Computed values

aqueous [Pt(C2H3O2)(H2O)3]⁺, square planar, singlet, ligand bound by 1 carboxyl O; ligand, in any protonation state: acetate / B3LYP-D4/C-PCM with no outer waters / Pt–O coordination distance for the bound carboxyl group: 2.003 Å / shortest Pt–OH2 bond length: 2.032 Å / length of the longest platinum–water bond: 2.070 Å